Simulation summary

In-Ga-Zn oxide (amorphous, 1:3:2 metal atomic ratio), O atom (bonded to 1 Ga and 2 Zn; 3.97 Å from the defect) at interstitial H (charge -1; as a hydroxyl; nearest metals Ga at 2.5 Å, Zn at 2.5 Å, Ga at 2.6 Å, In at 3.0 Å and Zn at 3.4 Å) by r²SCAN (remark: such values missed their lab check; a learned potential made the glass; metals trap two of the electrons, and in HSE06 such forms are almost never as stable as charge +1) → oxygen-17 quadrupolar coupling C_Q 5.38 MHz, asymmetry parameter of the nuclear quadrupole interaction 0.37
amorphous InGaZnO4 with a low mass density of 4.75 g cm⁻³, O atom (bonded to 1 In and 2 Zn; 3.49 Å from the defect) at interstitial H (charge -1; as a hydroxyl; nearest metals Ga at 2.4 Å, In at 2.5 Å, In at 2.6 Å, In at 2.8 Å and Ga at 3.0 Å) by r²SCAN (remark: such values missed their lab check; a learned potential made the glass; it may ionize in a larger cell; metals trap two of the electrons, and in HSE06 such forms are almost never as stable as charge +1) → oxygen-17 quadrupolar coupling C_Q 5.67 MHz, asymmetry parameter of the nuclear quadrupole interaction 0.31
In-Ga-Zn oxide (amorphous, 2:1:1 metal atomic ratio), O atom (bonded to 1 In, 1 Ga and 1 Zn at 1.78 to 2.06 Å), defect-free, quenched sample 5 by HSE06 on r2SCAN geometries (remark: such values missed their lab check; a learned potential made the glass) → oxygen-17 quadrupolar coupling C_Q 5.77 MHz
In-Ga-Zn oxide (amorphous, 1:1:2 metal atomic ratio), O atom (bonded to 1 In, 1 Ga and 2 Zn; 3.37 Å from the defect) at an O vacancy holding two H (charge +2; as one H on metal and a hydroxyl; the missing O was bonded to 2 In and 2 Zn; nearest metals In at 2.0 Å, Zn at 2.5 Å, In at 2.8 Å, Zn at 3.1 Å and Zn at 3.5 Å) by LAK on r2SCAN geometries (remark: such values missed their lab check; a learned potential made the glass) → oxygen-17 quadrupolar coupling C_Q 3.99 MHz
In-Ga-Zn oxide (amorphous, 3:1:2 metal atomic ratio), O atom (bonded to 4 In; 3.58 Å from the defect) at interstitial H (charge -1; as a hydroxyl; nearest metals Zn at 2.3 Å, Zn at 2.5 Å, In at 2.6 Å, In at 2.6 Å and In at 2.9 Å) by LAK on r2SCAN geometries (remark: such values missed their lab check; a learned potential made the glass; it may ionize in a larger cell; metals trap two of the electrons, and in HSE06 such forms are almost never as stable as charge +1) → oxygen-17 quadrupolar coupling C_Q 2.73 MHz
amorphous In-Ga-Zn oxide (In:Ga:Zn = 1:2:1), O atom (bonded to 3 In and 1 Ga; 3.67 Å from the defect) at interstitial H (charge +1; as a hydroxyl; nearest metals In at 2.7 Å, Ga at 2.9 Å, In at 2.9 Å, Ga at 3.2 Å and Ga at 3.3 Å) by HSE06 on r2SCAN geometries (remark: such values missed their lab check; a learned potential made the glass; includes a lasting rearrangement of the glass; the sign means little, as η is near 1) → oxygen-17 quadrupolar coupling C_Q 4.33 MHz
amorphous In2O3, O atom (bonded to 4 In; 3.39 Å from the defect) at interstitial H (charge -1; as H on metal; nearest metals In at 1.8 Å, In at 2.0 Å, In at 2.2 Å, In at 3.0 Å and In at 3.4 Å) by r²SCAN (remark: such values missed their lab check; a learned potential made the glass; usually not the lowest form at this charge; includes a lasting rearrangement of the glass; the sign means little, as η is near 1) → oxygen-17 quadrupolar coupling C_Q 2.16 MHz, asymmetry parameter of the nuclear quadrupole interaction 0.92
amorphous In-Ga-Zn oxide (In:Ga:Zn = 5:1:3), O atom (bonded to 3 In; 3.38 Å from the defect) at an O vacancy holding one H (charge -1; as H on metal; the missing O was bonded to 1 Ga and 2 Zn; nearest metals In at 1.6 Å, In at 1.8 Å, Zn at 1.9 Å, Zn at 3.5 Å and In at 3.6 Å) by LAK on r2SCAN geometries (remark: such values missed their lab check; a learned potential made the glass; it may ionize in a larger cell; metals trap two of the electrons, and in HSE06 such forms are almost never as stable as charge +1) → oxygen-17 quadrupolar coupling C_Q 3.80 MHz
amorphous Ga2O3, O atom (bonded to 3 Ga; 3.03 Å from the defect) at an O vacancy (charge 0; the missing O was bonded to 3 Ga; nearest metals Ga at 1.6 Å, Ga at 1.6 Å, Ga at 1.9 Å, Ga at 3.4 Å and Ga at 3.5 Å) by r²SCAN (remark: such values missed their lab check; a learned potential made the glass) → oxygen-17 quadrupolar coupling C_Q 5.00 MHz, asymmetry parameter of the nuclear quadrupole interaction 0.56
amorphous indium zinc oxide with an atomic In:Zn ratio of 1:3, O atom (bonded to 4 Zn at 1.94 to 1.98 Å), defect-free, quenched sample 1 by LAK on r2SCAN geometries (remark: such values missed their lab check; a learned potential made the glass) → oxygen-17 quadrupolar coupling C_Q 2.89 MHz
amorphous indium zinc oxide with an atomic In:Zn ratio of 1:5, O atom (bonded to 4 Zn at 1.91 to 2.34 Å), defect-free, quenched sample 2 by LAK on r2SCAN geometries (remark: such values missed their lab check; a learned potential made the glass) → oxygen-17 quadrupolar coupling C_Q 2.76 MHz
amorphous indium gallium oxide with an atomic In:Ga ratio of 3:1, O atom (bonded to 4 In; 3.23 Å from the defect) at an O vacancy holding one H (charge +1; as H on metal; the missing O was bonded to 3 In and 1 Ga; nearest metals In at 2.0 Å, In at 2.2 Å, In at 2.3 Å, Ga at 2.9 Å and In at 3.7 Å) by LAK on r2SCAN geometries (remark: such values missed their lab check; a learned potential made the glass; the sign means little, as η is near 1) → oxygen-17 quadrupolar coupling C_Q 1.65 MHz
amorphous In-Ga oxide (In:Ga = 1:2), O atom (bonded to 2 In and 2 Ga; 2.97 Å from the defect) at an O vacancy holding two H (charge +2; as one H on metal and a hydroxyl; the missing O was bonded to 4 Ga; nearest metals Ga at 1.8 Å, Ga at 2.0 Å, Ga at 2.2 Å, Ga at 2.2 Å and Ga at 3.3 Å) by HSE06 on r2SCAN geometries (remark: such values missed their lab check; a learned potential made the glass) → oxygen-17 quadrupolar coupling C_Q -1.79 MHz
In-Ga-Zn oxide (amorphous, 2:2:1 metal atomic ratio), O atom (bonded to 1 In and 2 Ga; 1.77 Å from the defect) at interstitial H (charge -1; as a hydroxyl; nearest metals Ga at 2.3 Å, In at 2.4 Å, In at 2.4 Å, Zn at 2.5 Å and Ga at 2.5 Å) by HSE06 on r2SCAN geometries (remark: such values missed their lab check; a learned potential made the glass; it may ionize in a larger cell; metals trap two of the electrons, and in HSE06 such forms are almost never as stable as charge +1) → oxygen-17 quadrupolar coupling C_Q 5.17 MHz
amorphous indium zinc oxide with an atomic In:Zn ratio of 1:2, O atom (bonded to 1 In and 3 Zn; 2.86 Å from the defect) at an O vacancy (charge 0; the missing O was bonded to 1 In and 3 Zn; nearest metals In at 1.3 Å, Zn at 1.7 Å, Zn at 2.4 Å, Zn at 2.6 Å and Zn at 3.5 Å) by r²SCAN (remark: such values missed their lab check; a learned potential made the glass) → oxygen-17 quadrupolar coupling C_Q 2.34 MHz, asymmetry parameter of the nuclear quadrupole interaction 0.84
amorphous Ga-Zn oxide (Ga:Zn = 2:1), O atom (bonded to 1 Ga and 2 Zn; 3.99 Å from the defect) at interstitial H (charge -1; as a hydroxyl; nearest metals Ga at 2.5 Å, Ga at 2.5 Å, Zn at 2.9 Å, Ga at 3.0 Å and Ga at 3.2 Å) by HSE06 on r2SCAN geometries (remark: such values missed their lab check; a learned potential made the glass; metals trap two of the electrons, and in HSE06 such forms are almost never as stable as charge +1; includes a lasting rearrangement of the glass) → oxygen-17 quadrupolar coupling C_Q 5.24 MHz